With rVV10, we obtain for W2Pt2Se5Te3 (P3m1) a near-Fermi-level density of states (DOS, window half-width ≈ 0.4 eV) of 0.456 states/eV per atom.

Calculations on ordered Sr<sub>0.5</sub>Ca<sub>0.5</sub>IrO<sub>3</sub> (No. 12) with optB86b-vdW yield a near-Fermi-level density of states (DOS, window half-width ≈ 0.4 eV) of 0.505 states/eV per atom, a DOS spin polarization near E<sub>F</sub> of -4.32 % and a largest on-site spin moment of 0.410 μ_B.